Crystal; Space group; Functional; Result
LaPtAuSn2; P4/nmm, No. 129; DFT-r2SCAN; "nearest-neighbour bond length d(Pt–Sn) 2.60 Å; nearest-neighbour bond length d(Au–Sn) 2.77 Å; nearest-neighbour bond length d(La–Sn) 3.49 Å"
TaFeGe; Pnma, No. 62; DFT-r2SCAN; "nearest-neighbour bond length d(Fe–Ge) 2.42 Å; nearest-neighbour bond length d(Ta–Ge) 2.64 Å"
Y2S; P-3m1, No. 164; r²SCAN+rVV10; nearest-neighbour bond length d(Y–S) 2.72 Å
BaLa2TeO7; P2_1/c, No. 14; DFT-r2SCAN; "nearest-neighbour bond length d(Te–O) 1.91 Å; nearest-neighbour bond length d(La–O) 2.36 Å; nearest-neighbour bond length d(Ba–O) 2.68 Å"
C15H14N4O4; P-1, No. 2; r²SCAN+rVV10; "nearest-neighbour bond length d(H–N) 1.02 Å; nearest-neighbour bond length d(C–H) 1.08 Å; nearest-neighbour bond length d(O–N) 1.23 Å; nearest-neighbour bond length d(C–N) 1.28 Å; shortest C–C distance 1.37 Å"
Hf4PtAg; P4/mmm, No. 123; DFT-r2SCAN; "nearest-neighbour bond length d(Hf–Pt) 2.86 Å; nearest-neighbour bond length d(Hf–Ag) 3.00 Å"
LaMn2C2; I4/mmm, No. 139; DFT-r2SCAN; "nearest-neighbour bond length d(Mn–C) 1.99 Å; nearest-neighbour bond length d(La–C) 2.98 Å"
Nb; P-1, No. 2; DFT-r2SCAN; shortest Nb–Nb distance 2.61 Å
C12H11Cl2MnN5O; Cc, No. 9; r²SCAN+rVV10; nearest-neighbour bond length d(Mn–Cl) 2.31 Å
Tl2NpBr2Cl4; C2/m, No. 12; r²SCAN+rVV10; "nearest-neighbour bond length d(Np–Cl) 2.60 Å; nearest-neighbour bond length d(Np–Br) 2.76 Å; nearest-neighbour bond length d(Tl–Cl) 3.28 Å"
LiAcO(TeO3); P2_1/m, No. 11; DFT-r2SCAN; "nearest-neighbour bond length d(Li–O) 1.88 Å; nearest-neighbour bond length d(Te–O) 1.89 Å; nearest-neighbour bond length d(Ac–O) 2.44 Å"
K3Rh(C2O4)2Cl2·4H2O; C2/m; DFT-r2SCAN; "nearest-neighbour bond length d(H–O) 0.97 Å; nearest-neighbour bond length d(C–O) 1.22 Å; nearest-neighbour bond length d(Rh–O) 2.03 Å; nearest-neighbour bond length d(Rh–Cl) 2.35 Å; nearest-neighbour bond length d(K–O) 2.73 Å"
Li8Pb2Mn2O11; P1, No. 1; r²SCAN+U; "nearest-neighbour bond length d(Mn–O) 1.79 Å; nearest-neighbour bond length d(Li–O) 1.86 Å; nearest-neighbour bond length d(Pb–O) 2.11 Å"
KGeVSe3; P21/m; r²SCAN+rVV10; "nearest-neighbour bond length d(Ge–Se) 2.42 Å; nearest-neighbour bond length d(V–Se) 2.44 Å; nearest-neighbour bond length d(K–Se) 3.28 Å"
Ni8As; I4/mmm; DFT-r2SCAN; "shortest Ni–Ni distance 2.44 Å; nearest-neighbour bond length d(Ni–As) 2.49 Å"
Sc2Ag3; I4/mmm, No. 139; DFT-r2SCAN; "shortest Ag–Ag distance 2.89 Å; nearest-neighbour bond length d(Sc–Ag) 2.90 Å"